Simulation summary

Within r²SCAN+rVV10, the reaction P=O + H2 → P(H)-OH of one molecule with one P=O bond in Si₂₈B₆P₄O₇₅ glass (a borophosphosilicate with Si, B and P in the atomic proportions 14:3:2) (at one 1.45 Å bond picked as typical, with the attacked P bonded to O at 1.45, O at 1.56, O at 1.56 and O at 1.58 Å, and the double bond's O to 1 P, before the molecule comes) (remark: the glass is a bond-switching model) is found to have a Bader charge on the attacked P atom of 3.77 e and a Bader charge of the double-bond O of -1.47 e.